We ran r2SCAN meta-GGA on MnGe4Se5 [I4] and found that its V/N is 22.5 Å³/atom. We ran r2SCAN meta-GGA on NbPdPt6 [Fmmm] and found that its niobium 4d occupation number per atom is 4.0, its centre of gravity of the occupied Nb 4d states with respect to the Fermi energy is -3.55 eV, its palladium 4d occupation number per atom is 9.2, its centre of gravity of the occupied Pd 4d states with respect to the Fermi energy is -3.22 eV, its platinum 5d occupation number per atom is 8.9 and its centre of gravity of the occupied Pt 5d states with respect to the Fermi energy is -3.45 eV. We ran r²SCAN+rVV10 on RbSb4F13 [No. 87] and found that its formation energy from the elements is -2.55 eV atom⁻¹. We ran r²SCAN shifted to the HSE06 gap on Li10Se4S [No. 166] and found that its refractive index in the long-wavelength limit is 2.01, its optical dielectric constant is 4.04, its real part of the complex refractive index at 589 nm is 2.07, its long-wavelength Δn is 0.000, its birefringence value (Δn) at λ = 589 nm is 0.001 and its constringence is 22. We ran r²SCAN+rVV10 on AuSnGeTe3 [No. 11] and found that its gold 5d occupation number per atom is 9.6, its centre of gravity of the occupied Au 5d states with respect to the Fermi energy is -4.63 eV, its tin 5s occupation number per atom is 1.8, its centre of gravity of the occupied Sn 5s states with respect to the Fermi energy is -6.35 eV, its tin 5p occupation number per atom is 2.1 and its germanium 4s occupation number per atom is 1.8. When YCoGa4 [No. 51] is calculated with r2SCAN meta-GGA, the density of states at the Fermi level is 0.26 per eV per atom. When Mg2SnGeP4 [No. 82] is calculated with r2SCAN meta-GGA, the shear modulus of elasticity is 32.2 GPa, the modulus of elasticity is 83.3 GPa, the Poisson's ratio ν is 0.29, the density ρ is 3.21 g/cm^3, the bulk modulus under hydrostatic loading is 66.9 GPa and the universal anisotropy index A^U is 0.78. When LaMn3Ti4O12 [Im-3] is calculated with r2SCAN meta-GGA, the average spin moment per Mn atom including induced moments is 5.13 μB. When Ac2CoRhO6 [No. 14] is calculated with r²SCAN+U, the V/N is 12.9 Å³/atom. When BaScSn [No. 129] is calculated with r2SCAN meta-GGA, the nearest-neighbour Sc–Sn distance is 3.05 angstrom and the nearest-neighbour Ba–Sn distance is 3.63 angstrom. When ReTc2N [No. 187] is calculated with r2SCAN meta-GGA, the ħω_p is 6.03 eV, the RMS Fermi velocity is 6.21 ×10⁵ m/s, the bulk resistivity × electron mean free path is 8.55 ×10⁻¹⁶ Ω m², the ω_p,min is 5.32 eV, the ω_p,max is 7.25 eV and the ρλ product along the best axis is 6.02 ×10⁻¹⁶ Ω m². We ran r2SCAN meta-GGA on Zr6IrSn2 [No. 189] and found that its V/N is 22.0 Å³/atom. We ran r²SCAN+rVV10 on RbReO2F4 [No. 113] and found that its electron density-of-states effective mass is 30 m_0, its effective density of states in the conduction band at 300 K is 4.2e+21 cm⁻³, its gap to the next-higher conduction band is 0.00 eV, its DOS effective mass m*_DOS (holes) is 44 m_0, its valence band effective density of states N_v at 300 K is 7.2e+21 cm⁻³ and its energy spacing of the two uppermost valence bands is 0.00 eV. When AgGaI4 [I-4] is calculated with r²SCAN shifted to the HSE06 gap with spin–orbit coupling, the refractive index in the long-wavelength limit is 2.12, the optical dielectric constant is 4.51, the real part of the complex refractive index at 589 nm is 2.23, the long-wavelength Δn is 0.003, the birefringence value (Δn) at λ = 589 nm is 0.007 and the constringence is 13. When Rb3PrNd2Te6 [C2/m] is calculated with r²SCAN+rVV10, the energy spacing of the two uppermost valence bands is 0.00 eV. When LiBa2LaTe4 [P2/m] is calculated with r²SCAN with spin–orbit coupling, the r2SCAN E_g w/ SOC is 1.06 eV.